DFT results

Formula  Space group  Case  Functional  Remark  Result
Al2InP2Sb  P3m1  -  PET-OMAD-S (machine-learned potential)  -  elastic constant C44 25.99 GPa; isotropic Poisson ratio (VRH) 0.316; Vickers hardness HV from an empirical formula 4.079 GPa; longitudinal sound speed in the polycrystalline material 5.004 km/s; polycrystalline shear wave velocity 2.598 km/s; ΘD (elastic) 298.6 K
Ti3La6O2  I4/mmm  -  DFT-LDA  -  electronic DOS in a window of about ±0.4 eV centered on the Fermi energy 1.259 states/eV per atom
LaPtGe3  I4mm  -1.5% uniaxial strain along [001]  HSE06 hybrid DFT  without LO-TO splitting  ω_max(Γ) 245 cm^-1
InAuAg2  P4/mmm  -  MACE-MPA-0 (machine-learned potential)  -  average volume per atom 19 Å³/atom